{"formula": "IrSbSc", "sg": "F-43m", "xc": "DFT-r2SCAN", "abs. cross section per particle volume (small sphere in water, 400–700 nm) [μm²/μm³]": 6.5, "abs. cross section per particle volume (small sphere in water, 700–1350 nm) [μm²/μm³]": 15}
{"formula": "AgB3O5", "sg": "Pna21", "xc": "DFT-r2SCAN", "elastic constant C11 [GPa]": 169, "elastic constant C12 [GPa]": 113, "elastic constant C13 [GPa]": 96.8, "elastic constant C22 [GPa]": 287, "elastic constant C23 [GPa]": 86.8, "elastic constant C33 [GPa]": 165}
{"formula": "Ag5Ga2Mg4", "sg": "C2/m", "xc": "DFT-r2SCAN", "Re εr at 633 nm wavelength": -14, "optical dielectric constant (imaginary part, 633 nm)": 21}
{"formula": "NaAl(CO3)(OH)2 (sodium aluminum carbonate hydroxide)", "sg": "Imma", "xc": "DFT-r2SCAN", "elastic constant C11 [GPa]": 197, "elastic constant C12 [GPa]": 19.6, "elastic constant C13 [GPa]": 26.8, "elastic constant C22 [GPa]": 73.4, "elastic constant C23 [GPa]": 53.7, "elastic constant C33 [GPa]": 105}
{"formula": "TlInS2-III", "sg": "P63/mmc", "xc": "DFT-r2SCAN", "per-atom electron population of the occupied S(3p) states": 4.7, "centre of gravity of the occupied S 3p states with respect to the top of the valence band [eV]": -2.54}
{"formula": "Ir4La2MnSi3", "sg": "P-4m2", "xc": "DFT-r2SCAN", "enthalpy of formation [eV per atom]": -1.02}
{"formula": "C18H11F", "sg": "P21", "xc": "r²SCAN+rVV10", "per-atom electron population of the occupied C(2p) states": 2.8, "centre of gravity of the occupied C 2p states with respect to the top of the valence band [eV]": -5.20, "per-atom electron population of the occupied H(1s) states": 0.7, "centre of gravity of the occupied H 1s states with respect to the top of the valence band [eV]": -6.33, "per-atom electron population of the occupied F(2p) states": 5.2, "centre of gravity of the occupied F 2p states with respect to the top of the valence band [eV]": -6.81}
{"formula": "Fe2K2NpO6", "sg": "Cm", "case": "237Np Mössbauer spectroscopy", "xc": "DFT-r2SCAN", "Np isomer shift δ (vs. NpAl2) [mm/s]": -55}
{"formula": "SiTa", "sg": "Immm", "xc": "DFT-r2SCAN", "interband ε2 at 3 eV": 17, "interband ε2 at 5 eV": 8.7}
{"formula": "CoFe5Ga2", "sg": "Pbam", "xc": "DFT-r2SCAN", "elastic constant C44 [GPa]": 119, "elastic constant C55 [GPa]": 121, "elastic constant C66 [GPa]": 32.3}
{"formula": "Cr2Pt9Ru", "sg": "P4/mmm", "xc": "DFT-r2SCAN", "normalized volume derivative of the magnetic moment, (V/M)(dM/dV)": 1.54, "modulus of hydrostatic compression [GPa]": 236}
{"formula": "SbBO3", "sg": "Cc", "xc": "r²SCAN+rVV10", "per-atom electron population of the occupied Sb(5s) states": 1.6, "centre of gravity of the occupied Sb 5s states with respect to the top of the valence band [eV]": -5.74, "per-atom electron population of the occupied Sb(5p) states": 1.4, "centre of gravity of the occupied Sb 5p states with respect to the top of the valence band [eV]": -4.04, "per-atom electron population of the occupied B(2p) states": 1.1, "centre of gravity of the occupied B 2p states with respect to the top of the valence band [eV]": -5.29}
{"formula": "PbYbF7", "sg": "P21", "xc": "r²SCAN shifted to the HSE06 gap", "index of refraction at 11° to the a-axis for a wavelength of 589 nm": 1.49, "real part of the refractive index for E ∥ b at 589 nm": 1.50, "refractive index at 589 nm at 23° to the c axis": 1.51}
{"formula": "Cl3I3La2", "sg": "P-6", "xc": "r²SCAN+rVV10 shifted to the HSE06 gap", "ordinary index no at 589 nm (E ⊥ c)": 2.21, "refractive index at 589 nm for light polarized along c": 2.22}
{"formula": "O8P2SnV", "sg": "P21/m", "xc": "r²SCAN+U", "convex hull distance ΔE_hull [meV/atom]": 87, "ρ [g/cc]": 4.14, "E_form (SOC) [eV per atom]": -2.314}
{"formula": "AsCa3Cl3", "sg": "Pm-3m", "xc": "r²SCAN+rVV10", "B0 [GPa]": 43}
{"formula": "CdCuO4Sn", "sg": "Imma", "xc": "r²SCAN+U", "main component Vzz of the EFG tensor at Cu [×10²¹ V/m²]": -16.2, "asymmetry parameter η of the Cu EFG tensor": 0.17, "absolute value of the nuclear quadrupole coupling constant of copper [MHz]": 85.9, "maximum copper nuclear quadrupole resonance (NQR) frequency [MHz]": 43.2, "main component Vzz of the EFG tensor at Cd [×10²¹ V/m²]": -3.17, "asymmetry parameter η of the Cd EFG tensor": 0.61}
{"formula": "FeNiSi", "sg": "P-62m", "xc": "DFT-r2SCAN", "maximum spin moment within an atomic sphere [Bohr magnetons]": 2.55}
{"formula": "GaIn3Yb2", "sg": "P3m1", "xc": "DFT-r2SCAN", "interband ε2 at 0.5 eV": 34, "interband ε2 at 0.75 eV": 27, "interband ε2 at 1 eV": 23, "interband ε2 at 1.25 eV": 26, "interband ε2 at 1.5 eV": 20, "interband ε2 at 2 eV": 47}
{"formula": "Al2DySi2", "sg": "P-3m1", "xc": "DFT-r2SCAN", "per-atom electron population of the occupied Dy(5d) states": 2.3, "Dy 5d-band center vs. EF (occupied states) [eV]": -3.11, "per-atom electron population of the occupied Al(3p) states": 1.9, "Al 3p-band center vs. EF (occupied states) [eV]": -5.08, "per-atom electron population of the occupied Si(3p) states": 3.2, "Si 3p-band center vs. EF (occupied states) [eV]": -3.61}
{"formula": "Ca2LaO6U", "sg": "Pc", "xc": "DFT-HSE06", "max abs(m) in U atomic spheres [Bohr magnetons]": 0.86}
{"formula": "Ba5Pd2Ga", "sg": "I4/mcm", "xc": "DFT-r2SCAN", "worst-axis ρ0λ [×10⁻¹⁶ Ω m²]": 64.9, "transport spin polarization [%]": -2}
{"formula": "AmB2Fr2O7", "sg": "C2/c", "xc": "DFT-r2SCAN", "average Fr Bader charge [e]": 0.91, "average Am Bader charge [e]": 2.64, "average B Bader charge [e]": 2.41, "average O Bader charge [e]": -1.33}
{"formula": "Th2Zn", "sg": "I4/mcm", "xc": "DFT-r2SCAN", "unscreened Drude plasma energy [eV]": 4.31, "smallest principal Drude plasma energy ħω_p [eV]": 3.88, "lowest plasmon excitation energy [eV]": 13.62, "localised surface plasmon Q factor (−ε1/ε2) for 633 nm light": 0.83, "fraction of incident sunlight absorbed by an opaque specimen [%]": 24, "T_vis of a 10 nm film [%]": 14}